{"formula": "ZrRuFeSn", "sg": "F-43m", "xc": "WC", "density of states within about 0.2 eV of the Fermi level [states/eV per atom]": 0.188, "mean Fermi velocity [10⁵ m/s]": 2.043}
{"formula": "Rh4Zn3Sn", "sg": "I4/mmm", "xc": "optB88-vdW", "remark": "doubtful: it includes the strain energy of another functional's geometry", "formation energy [eV per atom]": -0.36}